Calculated properties

Calculations on BSi2P (space group I-42d) with AFQMC yield an E_coh per atom of 4.946 eV/atom. Calculations on ZnGaAlS4 (space group I-4) with PBEsol yield an atomic volume of 20.4 Å^3/atom. With r²SCAN, we obtain for Ca2FeCo3Si2P2 (space group C2) a formation energy per atom of -0.69 eV/atom. With HSE06, we obtain for SrCaAuAs (space group F-43m) a computed Eg of 0.69 eV. Calculations on K2MoOF5 (space group I4mm) with optB88-vdW (remark: without LO-TO splitting) yield a highest Γ-point phonon frequency of 938 cm⁻¹. With vdW-DF, we obtain for Rh2Ga2Sn (space group P-3m1) (remark: without LO-TO splitting) a highest Γ-point phonon frequency of 214 cm⁻¹. With PBEsol, we obtain for YTl2BiS4 (space group P2/m) a Debye temperature from elastic constants of 222.4 K. With r2SCAN+SOC, we obtain for Au4Al3 (space group I4/mmm) an atomic volume of 16.3 Å^3/atom.